First-principles data

r²SCAN predicts that Cu2SiS2Te (Imm2) has a unit-cell parameter a of 3.885 angstrom, a lattice parameter b of 11.23 angstrom, a c of 5.530 angstrom, a ρ of 4.772 g cm⁻³, an average distance from each atom to its closest neighbor of 2.257 angstrom and a minimum distance from S to its nearest neighbors of 2.128 angstrom. r²SCAN predicts that TaCr2N (tantalum chromium nitride) (Cmmm) has a unit-cell parameter a of 4.290 angstrom, a lattice parameter b of 7.531 angstrom, a c of 2.865 angstrom, a ρ of 10.72 g cm⁻³ and an average distance from each atom to its closest neighbor of 1.985 angstrom. GGA-PBEsol gives ordered YTe0.5Se1.5 (P-4m2) a unit-cell parameter a of 4.126 angstrom, a c of 8.334 angstrom, a ρ of 6.347 g cm⁻³ and an average distance from each atom to its closest neighbor of 2.900 angstrom. GGA-PBEsol gives Pb2SnS2Se (P3m1) a unit-cell parameter a of 4.179 angstrom, a c of 10.25 angstrom, a ρ of 7.240 g cm⁻³ and an average distance from each atom to its closest neighbor of 2.927 angstrom. GGA-PBEsol gives CaAs2 (calcium arsenide) (P21/m) a unit-cell parameter a of 4.354 angstrom, a lattice parameter b of 3.774 angstrom, a c of 8.192 angstrom, a ρ of 4.760 g cm⁻³, an average distance from each atom to its closest neighbor of 2.692 angstrom and a conventional unit-cell parameter β of 100.1 degrees. r²SCAN predicts that aluminium monoselenide (Fm-3m) has a unit-cell parameter a of 5.446 angstrom, a ρ of 4.356 g cm⁻³, an average distance from each atom to its closest neighbor of 2.723 angstrom and an average bond length from Al to its 6 closest atoms of 2.723 angstrom. HSE06 predicts that Ir4As4TeSe3 (R3) has a unit-cell parameter a of 8.529 angstrom, a c of 10.30 angstrom, a ρ of 11.00 g cm⁻³ and an average distance from each atom to its closest neighbor of 2.457 angstrom. HSE06 predicts that RbLiS (P4/nmm) has a unit-cell parameter a of 4.409 angstrom, a c of 7.287 angstrom, a ρ of 2.918 g cm⁻³ and an average distance from each atom to its closest neighbor of 2.798 angstrom. When it is measured, a = 4.429, c = 7.236 Å (anti-PbFCl). r²SCAN predicts that SnGe4Se4Te (R3m) ((0001) plane strained biaxially by -0.75%) has a unit-cell parameter a of 3.999 angstrom, a c of 55.12 angstrom, a ρ of 5.565 g cm⁻³, an average distance from each atom to its closest neighbor of 2.696 angstrom, a minimum distance from Se to its nearest neighbors of 2.646 angstrom and a maximum distance from Se to its first-shell neighbors of 3.189 angstrom. r²SCAN gives MgAl2Se4 (magnesium aluminum selenide) (I-42m) ((001) plane strained biaxially by +1.5%) a unit-cell parameter a of 5.544 angstrom, a c of 11.70 angstrom, a ρ of 3.642 g cm⁻³, an average distance from each atom to its closest neighbor of 2.444 angstrom, a minimum distance from Mg to its nearest neighbors of 2.571 angstrom and a maximum distance from Mg to its first-shell neighbors of 2.571 angstrom. r²SCAN predicts that InGa3AsSb3 (R3m) has a unit-cell parameter a of 4.333 angstrom, a c of 42.62 angstrom, a ρ of 5.494 g cm⁻³, an average distance from each atom to its closest neighbor of 2.608 angstrom, a minimum distance from As to its nearest neighbors of 2.461 angstrom and a maximum distance from As to its first-shell neighbors of 2.600 angstrom. r²SCAN gives MgAgCl3 (magnesium silver chloride) (R-3) a unit-cell parameter a of 6.522 angstrom, a c of 18.18 angstrom, a ρ of 3.549 g cm⁻³ and an average distance from each atom to its closest neighbor of 2.527 angstrom. r²SCAN gives NaYAs2O7 (C2) (uniaxial strain ε = +2% along [100]) a unit-cell parameter a of 7.265 angstrom, a lattice parameter b of 9.129 angstrom, a c of 4.930 angstrom, a ρ of 3.880 g cm⁻³, an average distance from each atom to its closest neighbor of 1.787 angstrom and a maximum distance from As to its first-shell neighbors of 1.766 angstrom. r²SCAN gives anatase titania (I41/amd) a unit-cell parameter a of 3.786 angstrom, a c of 9.591 angstrom, a ρ of 3.858 g cm⁻³, an average distance from each atom to its closest neighbor of 1.937 angstrom, a minimum distance from O to its nearest neighbors of 1.937 angstrom and a maximum distance from O to its first-shell neighbors of 1.989 angstrom. Experimentally, it has a = 3.785, c = 9.513 Å (anatase, powder, diffraction database) and a density of 3.84 g/cm³ (anatase, theoretical density). GGA-PBEsol gives IrGe (P213) a unit-cell parameter a of 4.865 angstrom, a ρ of 15.28 g cm⁻³ and an average distance from each atom to its closest neighbor of 2.553 angstrom. r2SCAN+D3(BJ) predicts that Hf3S2SeTe3 (R3) (-2% biaxial strain in the (0001) plane) has a unit-cell parameter a of 6.482 angstrom, a c of 19.50 angstrom, a ρ of 7.452 g cm⁻³, an average distance from each atom to its closest neighbor of 2.650 angstrom, a minimum distance from Hf to its nearest neighbors of 2.524 angstrom and a maximum distance from Hf to its first-shell neighbors of 2.877 angstrom. r²SCAN predicts that the Zr-V-Ag compound ZrVAg (P4/nmm) (at 5 GPa) has a unit-cell parameter a of 3.051 angstrom, a c of 11.04 angstrom, a ρ of 8.077 g cm⁻³, an average distance from each atom to its closest neighbor of 2.724 angstrom, a minimum distance from Zr to its nearest neighbors of 2.841 angstrom and a maximum distance from Zr to its first-shell neighbors of 3.114 angstrom. r²SCAN predicts that IrNiSi (P42/mmc) has a unit-cell parameter a of 3.801 angstrom, a c of 5.622 angstrom, a ρ of 11.41 g cm⁻³ and an average distance from each atom to its closest neighbor of 2.364 angstrom. r²SCAN gives the Mo-Cr-Mn compound Mo2CrMn3 (R-3m) ((0001) plane strained biaxially by +1%) a unit-cell parameter a of 4.785 angstrom, a c of 11.29 angstrom, a ρ of 9.089 g cm⁻³, an average distance from each atom to its closest neighbor of 2.458 angstrom, a minimum distance from Cr to its nearest neighbors of 2.335 angstrom and a maximum distance from Cr to its first-shell neighbors of 2.335 angstrom. r²SCAN gives the La-Ru-Zn compound La3RuZn2 (P4/mmm) ((001) plane strained biaxially by -0.8%) a unit-cell parameter a of 3.605 angstrom, a c of 11.56 angstrom, a ρ of 7.167 g cm⁻³, an average distance from each atom to its closest neighbor of 3.137 angstrom, a minimum distance from Ru to its nearest neighbors of 3.084 angstrom and a maximum distance from Ru to its first-shell neighbors of 3.084 angstrom. r2SCAN+D3(BJ) gives MgGa2Te4 (R-3m) a unit-cell parameter a of 4.214 angstrom, a c of 41.85 angstrom, a ρ of 5.216 g cm⁻³ and an average distance from each atom to its closest neighbor of 2.625 angstrom. r²SCAN gives Y2Si3 (yttrium silicide) (Imm2) a unit-cell parameter a of 3.865 angstrom, a lattice parameter b of 4.035 angstrom, a c of 13.78 angstrom, a ρ of 4.049 g cm⁻³ and an average distance from each atom to its closest neighbor of 2.582 angstrom. r²SCAN predicts that CaPtGeSi2 (Fmm2) has a unit-cell parameter a of 6.053 angstrom, a lattice parameter b of 6.062 angstrom, a c of 10.00 angstrom, a ρ of 6.587 g cm⁻³, an average distance from each atom to its closest neighbor of 2.565 angstrom and an average bond length from Ca to its 17 closest atoms of 3.299 angstrom. r²SCAN predicts that YHf2N3 (yttrium hafnium nitride) (P-3m1) has a unit-cell parameter a of 3.263 angstrom, a c of 8.086 angstrom, a ρ of 10.87 g cm⁻³ and an average distance from each atom to its closest neighbor of 2.280 angstrom.